A Zn atom (neighbours O at 2.11, 2.11, 2.16 and 2.37 Å; H at 1.59 Å; nearest metal Zn at 2.75 Å; 1.59 Å from the defect) at interstitial H (charge -1; as H on metal; nearest metals Zn at 1.6 Å, Zn at 2.2 Å, Zn at 2.7 Å, In at 2.8 Å and Zn at 3.0 Å) in a-In-Zn-O (cation ratio In:Zn = 2:1) was studied in HSE06 on r2SCAN geometries (remark: such values missed their lab check; a learned potential made the glass; usually not the lowest form at this charge; includes a lasting rearrangement of the glass), where its C_Q (e²qQ/h) of ⁶⁷Zn equals -22.2 MHz and its asymmetry η<sub>Q</sub> of the quadrupole coupling tensor equals 0.71.
Within r2SCAN meta-GGA, a Ga atom (bonded to 4 O; 3.75 Å from the defect) at an O vacancy (charge 0; the missing O was bonded to 3 Ga; nearest metals Ga at 1.5 Å, Ga at 1.6 Å, Ga at 2.1 Å, Ga at 3.3 Å and Ga at 3.4 Å) in a-In-Ga-O (cation ratio In:Ga = 1:5) (remark: such values missed their lab check; a learned potential made the glass; the sign means little, as η is near 1) is found to have a ⁷¹Ga quadrupole coupling constant (C_Q) of -23.8 MHz and an asymmetry η<sub>Q</sub> of the quadrupole coupling tensor of 1.
Within r2SCAN+rVV10, the reaction B-O + HBr → B-Br + H-O of one molecule with one B-O bond in borophosphosilicate glass (BPSG) with 3 B and 2 P atoms per 14 Si atoms (Si<sub>28</sub>B<sub>6</sub>P<sub>4</sub>O<sub>75</sub> cell) (at one 1.36 Å bond picked as typical, with the attacked B bonded to 3 O, and the leaving O to 1 B and 1 Si at an angle of 137° to the bond) (remark: barely checked against measurements; the glass is a bond-switching model; probably about 0.2 eV too low, to judge by coupled cluster on molecules; the attacked bond doesn't fully break) is found to have a transition-state energy relative to the gas-phase molecule and pristine glass of 1.16 eV and an activation energy relative to the molecule's lowest-energy state next to the bond of 1.04 eV.
the •Si≡O3 defect near the SiO<sub>2</sub>/Si(110) interface (4.3 Å into the amorphous SiO2 from interface 2, total charge 0, reaction: Si• + HCl → Si-Cl + H) was studied in HSE06 hybrid DFT (remark: one path at one site in one model; not checked against measurements), where its reaction energy at infinite separation of reactants and products equals -0.12 eV.
The Mn<sub>Ga</sub>–As<sub>N</sub> center in wurtzite gallium mononitride (P6<sub>3</sub>mc) (charge +1, spin 3/2, about Cs symmetry, nucleus: Mn with 3 N at 1.89 to 1.90 Å and 1 As at 2.28 Å, part of the defect and with the most spin) was studied in PBEsol on HSE06 geometries, where its net spin within the atom's Voronoi cell equals 2.733 electrons.
The reaction Si-O + HF → Si-F + H-O of one molecule with one Si-O bond in Y<sub>2</sub>Si<sub>2</sub>O<sub>7</sub> in non-crystalline form (at one 1.67 Å bond picked as typical, with the attacked Si bonded to 4 O, and the leaving O to 2 Si at an angle of 123° to the bond) was studied in PBE0-D3(BJ) on r2SCAN+rVV10 geometries (remark: the same calculation in r2SCAN+rVV10 missed its lab check on reaction energies; a learned potential made the glass; other bonds change too; the search is unsure in glasses with a metal), where its energy of reaction from the separated gas molecule and glass, negative when energetically favored equals 0.27 eV.
V adatom on θ-TaN(0001) with 1 ML NH at the next N sites was studied in rev-vdW-DF2 (remark: an idealized termination), where its nearest-neighbour distance to N at the saddle point for the most facile hop equals 1.95 Å, its adatom z coordinate at the saddle point of the easiest hop, with the clean surface's topmost atom at z = 0 equals 0.40 Å, its Bader charge in the transition state (TS) of the easiest hop equals 0.92 e and its absolute Hirshfeld spin moment of the adatom at the saddle point of the easiest hop equals 2.88 μB.
A C atom (bonded to 1 H at 1.09 Å and 3 Si at 1.79 to 1.84 Å; bonded to the added H; 1.0 Å into the 4H-SiC from the interface) at N on C's site with added H (charge 0; 2.1 Å into the 4H-SiC from the interface) in a stack of SiO<sub>2</sub> on (11-20) 4H-SiC was studied in PBEsol ΔSCF on HSE06 geometries (remark: atoms' shifts narrowly missed their lab check; one small model of the interface), where its C 1s binding energy shift with respect to the same atom without the defect equals -1.63 eV, its C 1s chemical shift due to initial-state effects, relative to the same atom in the defect-free system equals -1.78 eV and its final-state term of ΔE<sub>B</sub>(C 1s) relative to the same atom in the defect-free model equals 0.15 eV.
Within PBEsol ΔSCF on r2SCAN geometries, Y on Al's site next to a vacancy of O in α-Al2O3 (R-3c) (charge 0, atom: Al with 5 O at 1.84 to 2.01 Å, 1.9 Å from the defect) (remark: such values missed their lab check, which had only other elements) is found to have an Al 2p core-level shift relative to the perfect crystal of -0.78 eV.
Within DD-r2SCAN, the F<sub>O</sub>–Al<sub>Y</sub> center in cubic yttrium sesquioxide (Ia-3) (in its lowest form at each charge) (remark: the supercell may bias an open shell's anisotropy; not checked against measurements) is found to have a lower bound over defect orientations of the formation energy change per unit tensile biaxial strain in the (001) plane, defect charge 0 of 90 meV/%, a biaxial strain coefficient of the defect formation energy ((001) plane, tensile positive), highest value over all orientations, charge state 0 of 113 meV/%, a lowest slope of formation energy vs. tensile strain among defect orientations, uniaxial stress along [110], charge 0 of 15 meV/% and a rate of change of the formation energy with uniaxial-stress tensile strain along [110], q = 0, highest value over orientations of 66 meV/%.
An O atom (neighbours Zn at 1.77 Å (which has 2 O), Zn at 1.91 Å (4 O), Zn at 1.92 Å (4 O); 3.07 Å from the defect) at an O vacancy (charge +2; the missing O was bonded to 1 Ga and 2 Zn; nearest metals Ga at 1.8 Å, Zn at 2.1 Å, Zn at 2.5 Å, Zn at 3.2 Å and Zn at 3.6 Å) in a-Ga-Zn-O (cation ratio Ga:Zn = 1:5) (1 eV broadening, energy scale calibrated to ZnO's measured peak) was studied in r2SCAN with half a core hole (remark: such values missed their lab check; a learned potential made the glass), where its E<sub>onset</sub> (O K-edge, σ = 0.25 Mb) equals 531.26 eV, its O K-edge XAS intensity-weighted average energy (IWAE, 528–548 eV) equals 539.00 eV, its O K-edge NEXAFS peak position (1st of 3) equals 535.3 eV, its energy of the 2nd of 3 maxima in the oxygen K-edge X-ray absorption spectrum equals 536.9 eV and its O K-edge photoabsorption peak location (no. 3 of 3) equals 547.0 eV.
Within r2SCAN+rVV10, the band of the O-H stretch of hydrogen-bonded OH bonded to Si (one mode per cell) at the reacting site after the step Zn-O-H* + Hf(NMe2)4 → Zn-O-Hf(NMe2)3* + HNMe2 (earlier: ZnMe2 binds at O-H and loses Me as CH4, then H2O replaces the grafted group's Me with OH, releasing CH4) on α-cristobalite SiO2(101) with 4.9 single silanols per nm² (1.6 nm² cell) (remark: such values missed their lab check in r2SCAN+rVV10; the product may have lower forms) is found to have a vibrational frequency in the harmonic approximation of 2831 cm-1 and a harmonic frequency with H replaced by D of 2074 cm-1.
Within optB88-vdW on rev-vdW-DF2 geometries, an ordered monolayer of the sulfonic acid C12H26O3S (R-SO3H → RSO3* + H*, R = dodecyl, H* on a surface anion) on bare rutile TiO2(110) (2.61 molecules per nm², 1 per cell) (remark: not checked against measurements; sensitive to the slab's thickness) is found to have an energy change per molecule on reaction of the gas with the uncoated surface (negative if energy is released) of -3.58 eV.
AlH<sub>2</sub>(N(CH<sub>3</sub>)<sub>2</sub>)(a) → AlH(N(CH<sub>3</sub>)<sub>2</sub>)(a) + H(a) on RuAl (110) with Al/Ru termination was studied in harmonic transition-state theory on optB88-vdW//rev-vdW-DF2 (remark: the same calculation in rev-vdW-DF2 missed its lab check on barriers), where its log10 of the forward rate constant in s⁻¹ at 200 °C equals 12.3, its log10 of the forward rate constant in s⁻¹ at 300 °C equals 12.4, its log10 of the forward rate constant in s⁻¹ at 400 °C equals 12.6 and its base-10 logarithm of the reactive sticking coefficient at 300 °C equals 0.0.
Within r2SCAN+rVV10//rev-vdW-DF2, Si<sub>2</sub>H<sub>6</sub>* + Cl* → SiH<sub>3</sub>SiH<sub>2</sub>* + HCl* over Ru(0001) at an Cl precoverage of 5.9 per nm² (1.02 nm² cell) (remark: the same calculation in rev-vdW-DF2 missed its lab check on clean surfaces' barriers; an adsorbate has partly split; the barrier may be too high, as the path starts above the reactants' lowest state; a lower path, on which other bonds change too, may exist; the barrier may be too low, as DFT didn't follow the whole path) is found to have a reverse barrier referenced to the products adsorbed separately of 1.56 eV.
the gas-phase abstraction Cu(dmap)2 + H → Cu(CH3N(CH3)CH2C(CH3)O)(dmap) + H2 (dmap: 1-dimethylamino-2-propoxide) was studied in transition-state theory with Eckart tunneling on PBE0-D3(BJ)//ωB97X-D3(BJ) (remark: not checked against measurements; spin-contaminated), where its log10(k<sub>∞</sub>/cm³ molecule⁻¹ s⁻¹) at 100 °C equals -10.1, its log10(k<sub>∞</sub>/cm³ molecule⁻¹ s⁻¹) at 200 °C equals -10.2, its log10(k<sub>∞</sub>/cm³ molecule⁻¹ s⁻¹) at 300 °C equals -10.3 and its log10(k<sub>∞</sub>/cm³ molecule⁻¹ s⁻¹) at 400 °C equals -10.3.
the surface step NH<sub>3</sub>* + F* → NH<sub>2</sub>* + HF* on the (100) face of rhodium was studied in optB88-vdW//rev-vdW-DF2 (remark: the same calculation in rev-vdW-DF2 missed its lab check; a lower minimum lies just before the saddle), where its E<sub>act</sub> vs. separately adsorbed reactants equals 0.68 eV.
Si2Cl6 adsorbed on hydroxylated β-Ga2O3(010), with 5.8 terminal OH and 5.8 bridging OH per nm² (coverage 0.73 per nm², intact) was studied in RPBE-D3//r2SCAN+rVV10 (remark: not checked against measurements; partly dissociated, with a bond stretched by over 18%; at best metastable, as a reacted form is lower in r2SCAN+rVV10; a bond of the surface opens), where its adsorption energy E<sub>ads</sub> (negative = exothermic) equals -0.83 eV.
Within r2SCAN+rVV10, monoclinic (P21/c) Hf0.75Zr0.25O2 with Ca on 6.25% of the cation sites and compensating vacancies on 3.12% of the O sites (stress-free, one quasi-random Hf23Zr7Ca2O62 cell) is found to have a monoclinic angle β of 99.2 deg and a crystal volume per cation-sublattice site of 34.75 Å³.
A Ga atom (bonded to 5 O; 3.25 Å from the defect) at interstitial H (charge -1; as H on metal; nearest metals Ga at 1.6 Å, Zn at 2.2 Å, Zn at 2.8 Å, Ga at 2.9 Å and Ga at 3.0 Å) in a-Ga-Zn-O (cation ratio Ga:Zn = 5:1) was studied in r2SCAN meta-GGA (remark: such values missed their lab check; a learned potential made the glass; usually not the lowest form at this charge), where its ⁷¹Ga quadrupole coupling constant (C_Q) equals 20.3 MHz and its asymmetry η<sub>Q</sub> of the quadrupole coupling tensor equals 0.13.
The band of the symmetric B-H stretch of BH2 bonded to B and N (2 modes per cell) at the reacting site after the step N-H* + B2H6 → N-B2H5* + H2 on β-Si<sub>3</sub>N<sub>4</sub>(0001) with surface densities of 6.0 nm⁻² for NH<sub>2</sub> and 6.0 nm⁻² for NH (1.5 nm² cell) was studied in DFT (PBEsol) (remark: the product may have lower forms), where its mean bond length ⟨r⟩ of the stretching bonds equals 1.210 Å.
Within HSE06 on r2SCAN geometries, an In atom (bonded to 6 O; to 5 O without the defect; 3.38 Å from the defect) at an O vacancy with one H 3.6 Å away (charge -1; as H on metal; the missing O was bonded to 1 In and 2 Ga; the metals nearest to the vacant site are In at 1.5 Å, Ga at 1.7 Å, In at 2.5 Å, Ga at 3.0 Å and Ga at 3.3 Å) in a-In-Ga-O (cation ratio In:Ga = 1:2) (remark: such values missed their lab check, which had only other elements; a learned potential made the glass; metals trap two of the electrons, and in HSE06 such forms are almost never as stable as charge +1) is found to have a ¹¹⁵In quadrupolar coupling constant C_Q of 161 MHz.
N on O's site next to Na on Zn's site in wurtzite ZnO (P63mc) (charge -1, spin 1/2, about C3v symmetry, nucleus: Zn with 1 N at 1.93 Å and 3 O at 1.98 to 2.01 Å, 1.93 Å from the atom with the most spin, mean of 3 alike) was studied in HSE06 hybrid DFT (remark: the isotropic part lacks core polarization), where its isotropic hyperfine coupling constant of ⁶⁷Zn equals -27.5 MHz and its ⁶⁷Zn dipolar hyperfine coupling T (A∥ = a<sub>iso</sub> + 2T) equals -2.15 MHz.
Within PBEsol ΔSCF on r2SCAN+rVV10 geometries, an N atom (bonded to C and Ta) of intact adsorbed Ta(NtBu)(NEt2)3 on clean C54-TiSi<sub>2</sub>(001) (coverage 0.64 per nm²) (remark: not checked against measurements; the thin slab distorts; the surface is metastable, as it has a lower form; partly dissociated, with a bond stretched by over 18%; at best metastable, as a reacted form is lower; a bond of the surface opens) is found to have a core-level N 1s binding-energy shift (relative to N bonded to C and Ta in gaseous Ta(NtBu)(NEt2)3, after adding the adsorbate-free surface's work function) of -0.82 eV.
Within r2SCAN meta-GGA, Cr on Al's site in Al8SbAs7 (F-43m) (an ordered alloy, on the 16e site with 3 As + 1 Sb neighbours at a mean 2.49 Å) is found to have a net atomic charge of Cr from Bader analysis, defect charge state +1 of 0.97 e, a net atomic charge of Cr from Bader analysis, defect charge state 0 of 0.95 e and a net atomic charge of Cr from Bader analysis, defect charge state -1 of 0.86 e.
The F<sub>O</sub>–Ca<sub>Zr</sub> center in monoclinic zirconium(IV) oxide (P2<sub>1</sub>/c) (charge 0, spin 1/2, on the O site with 3 Zr at a mean 2.09 Å, about C1 symmetry, nucleus: O with 1 O at 2.13 Å and 4 Zr at 2.22 to 2.35 Å, 2.13 Å from the atom with the most spin) was studied in r2SCAN on HSE06 geometries (remark: this charge is never the stable one), where its ¹⁷O quadrupole coupling constant equals -5.68 MHz and its net spin within the atom's Voronoi cell equals 0.360 electrons.
Within r2SCAN meta-GGA, an extra Mo atom in hydrogenated amorphous silicon, with 10% H (charge 0, mean over cells) (remark: a learned potential made the glass; a saddle is unconfirmed) is found to have a transition-state total magnetic moment for migration of 0.7 μB, a minimum Mo–neighbour separation at the saddle point of the migration path of 2.11 Å and a network deformation energy of the glass in the activated state of the diffusion hop of 2.51 eV.
Within LAK on r2SCAN geometries, an O atom (bonded to 1 In and 3 Zn at 1.94 to 2.22 Å) in a-In-Zn-O (cation ratio In:Zn = 1:2) (defect-free, quenched sample 7) (remark: such values missed their lab check; a learned potential made the glass) is found to have a ¹⁷O quadrupolar coupling constant C_Q of 3.72 MHz.
Within DFT (PBEsol), orthorhombic CaCuSn (Imm2) (r2SCAN structure, axes a < c < b) is found to have a G/A (ballistic) across (001) of 0.216 ×10¹⁵ S/m², a G/A (ballistic) across (100) of 0.386 ×10¹⁵ S/m², a G/A (ballistic) across (010) of 0.224 ×10¹⁵ S/m², a G/A (ballistic) across (110) of 0.380 ×10¹⁵ S/m², a G/A (ballistic) across (101) of 0.351 ×10¹⁵ S/m² and a G/A (ballistic) across (011) of 0.220 ×10¹⁵ S/m².
Within r2SCAN+rVV10, the reaction Cl* + H* → HCl(g) (recombinative desorption) at two top atoms that face each other across a trough (Al-Cl and As-H) on otherwise clean AlAs(110) (1.36 nm² cell) is found to have a zero-point correction to the reaction energy to the separated products of -0.06 eV.
Mg-doped InAlP<sub>2</sub> (P-4m2, 6.25% of Al sites substituted, 6.8×10²⁰ cm⁻³) (ordered alloy, periodic array of neutral dopants, at the undoped r2SCAN lattice, no spin-orbit coupling) was studied in TASK on r2SCAN geometries (remark: not checked against measurements; the band edge that is followed isn't the host's outermost in this method), where its calculated band gap of the pristine host equals 2.574 eV.
Within r2SCAN+rVV10, dicobalt hexacarbonyl tert-butylacetylene adsorbed on Si0.5Ge0.5(100), with OH on each dimer's Si and H on its Ge, on alternate sides of the row (coverage 0.41 per nm², intact) (remark: one random arrangement of the alloy) is found to have an E<sub>def</sub>(surface) of 0.06 eV, an E<sub>def</sub>(adsorbate) of 0.02 eV, a ΔE<sub>int</sub> of the deformed adsorbate and slab of -0.91 eV and a nonlocal dispersion component of E<sub>ads</sub> of -0.51 eV.